Calculated properties

r²SCAN gives ThCoAsH2 in P63/mmc a formation enthalpy of -0.8 eV/atom.

r2SCAN+rVV10 predicts that Ac₂O₃ (actinium oxide) in P3̄m1, no. 164 has a formation enthalpy of -3.7 eV/atom.

r²SCAN gives NiAs-type vanadium phosphide in P6₃/mmc, no. 194 (spin polarisation off) a formation enthalpy of -0.9 eV/atom. Measurements on VP (P63/mmc) find a formation enthalpy of -255.2 kJ/mol (298 K, relative to red phosphorus).

r²SCAN gives Y3AlC in Pm-3m a formation enthalpy of -0.5 eV/atom.

r²SCAN predicts that Lu₂PS in I4₁/amd, no. 141 has a formation enthalpy of -2.0 eV/atom.

r2SCAN+rVV10 predicts that LaBa₂N₂Cl in Cm, no. 8 (spin polarisation off) has a formation enthalpy of -1.6 eV/atom.

r²SCAN gives ZnPtSc in I4mm, no. 107 a formation enthalpy of -0.9 eV/atom.

HSE06 predicts that LiLaO₃H₂ in P2₁/m, no. 11 has a formation enthalpy of -2.2 eV/atom.

r²SCAN predicts that Ga₁₃Nb₅ in Cmmm, no. 65 has a formation enthalpy of -0.4 eV/atom.

r²SCAN predicts that Li₇Si₂ in P6/mmm, no. 191 has a formation enthalpy of -0.2 eV/atom.

r2SCAN+rVV10 gives SnPbTlTe₃ in P3m1, no. 156 a formation enthalpy of -0.3 eV/atom.

r²SCAN predicts that Sn₃Pt₂NiMg₃ in P3m1, no. 156 has a formation enthalpy of -0.6 eV/atom.

r2SCAN+rVV10 predicts that SrSb₂O₂S₂ in C2/m, no. 12 has a formation enthalpy of -1.4 eV/atom.

HSE06 predicts that Ga₃SbP₂ in Imm2, no. 44 has a formation enthalpy of -0.4 eV/atom.

r²SCAN gives BiKCs₂ in F4̄3m, no. 216 a formation enthalpy of -0.5 eV/atom.

r²SCAN gives Ga₂Pt₂Lu in I4/mmm, no. 139 a formation enthalpy of -1.0 eV/atom.

r²SCAN gives CsHS₂O₇ in P1̄, no. 2 a formation enthalpy of -1.5 eV/atom.

r2SCAN+rVV10 predicts that MgIn2SnP4 in I-4 has a formation enthalpy of -0.4 eV/atom.

HSE06+D3 gives TlLiSe in Pnma, no. 62 a formation enthalpy of -0.9 eV/atom.

PBEsol gives Rh₂TcMo in I4̄m2, no. 119 a formation enthalpy of -0.1 eV/atom.

LDA gives NaVO₃ (sodium metavanadate) in R3c, no. 161 a formation enthalpy of -2.5 eV/atom. In the lab, NaVO3 (monoclinic, C2/c) shows a formation enthalpy of -1145 kJ/mol (298 K).

PBE predicts that Li₃KO₂ in I4/mmm, no. 139 has a formation enthalpy of -1.5 eV/atom.

r²SCAN predicts that SnInCo₃S₂ in R3̄m, no. 166 has a formation enthalpy of -0.3 eV/atom.

HSE06+D3 predicts that AsSBr in Pna2₁, no. 33 has a formation enthalpy of -0.3 eV/atom.

r2SCAN+rVV10 predicts that BiMgNa in P6₃mc, no. 186 has a formation enthalpy of -0.5 eV/atom.

r²SCAN gives K₃VO₄ (potassium orthovanadate) in I4̄2m, no. 121 a formation enthalpy of -2.3 eV/atom.

rev-vdW-DF2 gives SrNF in P3̄m1, no. 164 a formation enthalpy of -2.2 eV/atom.

r²SCAN predicts that ZnNa₂H₄ in Fd3̄m, no. 227 has a formation enthalpy of -0.1 eV/atom.

r²SCAN gives Li2Cd2W2O9 in P-3c1 a formation enthalpy of -2.1 eV/atom.

r2SCAN+D4 predicts that NbTe₄I in C2/m, no. 12 has a formation enthalpy of -0.4 eV/atom.

r²SCAN gives ZnLi₂Ge₃ in Pmn2₁, no. 31 a formation enthalpy of -0.2 eV/atom.

r²SCAN gives GaTa₃B₄ in Pmmn, no. 59 a formation enthalpy of -0.7 eV/atom.